Within PBEsol, a sheet of Mn2AsPO6 (remark: not the ground state; doubtful) is found to have a CBM depth below vacuum of 3.67 eV. A sheet of Mo3WSe8 was studied in PBE, where its CBM depth below vacuum equals 5.06 eV. Within LAK, a sheet of MoTe2 is found to have a CBM depth below vacuum of 3.82 eV. Within LDA, a sheet of ordered Ge0.5Sn0.5SSe (+2.4% uniaxial strain along a shortest lattice vector) is found to have a CBM depth below vacuum of 5.94 eV. A sheet of YLuCl6 (+0.75% biaxial strain in its plane) was studied in HSE06@PBE, where its CBM depth below vacuum equals 2.49 eV. A sheet of GeSe was studied in PBE+D3 (remark: doubtful), where its CBM depth below vacuum equals 2.95 eV. Within WC, a sheet of GeBiSbTe4 (+2% biaxial strain in its plane) (remark: doubtful) is found to have a CBM depth below vacuum of 4.59 eV. A sheet of WS2 was studied in HSE06@PBE, where its CBM depth below vacuum equals 3.35 eV.